Calculated properties

PBE predicts that Sc₂CO [P6̄m2] has a lowest ω_opt(Γ) (< 0 if imaginary) of 238.3 1/cm.
GFN1-xTB (tight binding) predicts that CSi5 [P-3m1] has a lowest ω_opt(Γ) (< 0 if imaginary) of -39.08 1/cm.
PBE gives LaHg₂ [P6/mmm] (-3% biaxial strain in the (0001) plane, other dimensions held) (remark: doubtful: differences from other cells or methods may come from unequal k-meshes, smearings or other settings) a lowest ω_opt(Γ) (< 0 if imaginary) of 43.80 1/cm.
PET-OMat-S (machine-learned potential) gives Ag₄CuNiSn₂ [Pm] a lowest ω_opt(Γ) (< 0 if imaginary) of 51.41 1/cm.
optB88-vdW predicts that ZrS₂ [P3̄m1] (on the lattice of TiS2) has a lowest ω_opt(Γ) (< 0 if imaginary) of 151.3 1/cm.
Measurements on PbZrO3 (Pbam) find an electronic permittivity of 4.8. PBEsol predicts that PbZrO₃ [P4mm] has a lowest ω_opt(Γ) (< 0 if imaginary) of -57.06 1/cm and an average ε∞ of 6.200.
PBEsol predicts that LaIrP [I4₁md] has a lowest ω_opt(Γ) (< 0 if imaginary) of 82.43 1/cm.
vdW-DF-C09 predicts that D022 TaAl₃ (-1% uniaxial strain along [001]) has a lowest ω_opt(Γ) (< 0 if imaginary) of 164.0 1/cm.
PBEsol predicts that ordered PdGe₀.₄Si₀.₆ [C2/m] has a lowest ω_opt(Γ) (< 0 if imaginary) of 57.29 1/cm.
PBE predicts that stannite CuZn₂InSe₄ has a lowest ω_opt(Γ) (< 0 if imaginary) of 62.49 1/cm.
PBEsol gives SnPb₃S₄ [Cmmm] (at 2 GPa) a lowest ω_opt(Γ) (< 0 if imaginary) of -32.41 1/cm.
GFN1-xTB (tight binding) predicts that ZB GaAs (-2% biaxial strain in the (110) plane) has a lowest ω_opt(Γ) (< 0 if imaginary) of 216.6 1/cm.